Calculated properties

TiW2CN2 in Amm2 / PET-OMat-S (machine-learned potential) / lowest optical phonon at the zone centre (negative if imaginary): 130.0 cm⁻¹
zirconium orthogermanate in Cmmm, orthorhombic, at 6 GPa / DFT-PBEsol / lowest optical phonon at the zone centre (negative if imaginary): 97.05 cm⁻¹ / mean electronic relative permittivity: 4.864